DFT results

crystal, symmetry, case, theory, remark, result
AsCdPSi(010), Cc, 8.1 Å slab, GGA-PBEsol, -, ionization energy 5.19 eV
KIn2ClBr2, I4/mmm, "(110) surface, 9.6 Å film", HLE16, -, electron affinity 2.46 eV
intermetallic Ti3CuPt2, P4/mmm, -, BLYP, -, density of states within about 0.4 eV of the Fermi level 1.157 states/eV per atom
intermetallic U4ReOsAl6(10-10), P-3m1, 13.6 Å slab, SOGGA, -, computed band gap 0.00 eV
H2CoSO5, C2/c, -, PBEsol+DMFT, -, largest lasting moment of a d shell in the paramagnet 2.877 μB; largest instantaneous moment of a d shell 2.899 μB
intermetallic Au3Ag7In2, P3m1, "neutral native Au interstitial (Au_i), 48-atom supercell", GGA-PBEsol, -, density of states within about 0.4 eV of the Fermi level 0.298 states/eV per atom
magnesium vanadium oxide Mg3VO4, P2/c, -, HSE, -, computed widest gap near the Fermi level 3.337 eV; computed gap between filled and empty levels 3.337 eV; largest spin moment on one atom 2.579 μB
intermetallic SrCaAgBi, F-43m, -, HSE, doubtful, computed widest gap near the Fermi level 0.616 eV; computed gap between filled and empty levels 0.616 eV